DFT results

According to HSE06, Ba2CN2I2 (space group C2/m, No. 12) has a shortest interatomic distance d_min of 1.230 Å.
At the r²SCAN level, Pd8SnSb2 (space group C2/m) shows a shortest interatomic distance d_min of 2.629 Å.
According to r²SCAN, Y6AsSb5 (space group C2/m) has a shortest interatomic distance d_min of 2.979 Å.
At the r²SCAN level, the (010) facet of Sc2GaTe (space group Cmcm, No. 63) (slab thickness = 11.0 Å) (remark: doubtful: two programs disagree under PBEsol) shows a shortest interatomic distance d_min of 2.600 Å.
According to HSE06, ScGaO3 (space group C2/c, No. 15) has a shortest interatomic distance d_min of 1.820 Å.
At the r²SCAN level, lanthanum titanium trioxide (space group C2/m, No. 12) shows a shortest interatomic distance d_min of 1.891 Å.
At the PBEsol level, Sm2Mo2C3 (space group C2/m) shows a shortest interatomic distance d_min of 2.003 Å.
At the r²SCAN level, CaIrB (space group C2/m) shows a shortest interatomic distance d_min of 2.008 Å.